DFT results

crystal, symmetry, case, method, largest shift of a host atom [Å]
UBC, Cmcm, "neutral B interstitial, 24-atom cell", r2SCAN, 0.297
AlIn6P5Sb2, "P1, no. 1", "neutral P interstitial (P_i), calculated in a cell of 28 atoms", r2SCAN, 0.792
Cu2CoZr, "I4/mmm, no. 139", "neutral interstitial B (B_i), calculated in a cell of 36 atoms", r2SCAN, 0.628
Pd12Sn3Bi, P4/mmm, "neutral Pd interstitial, 32-atom cell", r2SCAN, 1.026
ordered Ga0.75Al0.25As, "P21, no. 4", "neutral Ga interstitial (Ga_i), calculated in a cell of 64 atoms", r2SCAN, 1.344
Ca3Ga2Ge2, Immm, "neutral Ge vacancy, 35-atom cell", r2SCAN, 0.166
TaZr7C4N4, "Pm, no. 6", "neutral interstitial O (O_i), calculated in a cell of 32 atoms", r2SCAN, 0.292
Al3NAsSb, "Cm, no. 8", "neutral Al vacancy (V_Al) (site 1 of 6), calculated in a cell of 36 atoms", PBEsol, 0.440
2H-vanadium diselenide, -, "neutral interstitial O (O_i), calculated in a cell of 24 atoms", r²SCAN+D3(BJ), 0.101
Sn3ZnPt4Ca2, "P-4m2, no. 115", "neutral Zn interstitial (Zn_i), calculated in a cell of 30 atoms", r2SCAN, 1.710
SrLaIr, P3m1, "neutral La interstitial, 27-atom cell", r2SCAN, 2.515
Sn2CuSeS3, "R-3m, no. 166", "neutral S vacancy (V_S), calculated in a cell of 28 atoms", r2SCAN, 0.517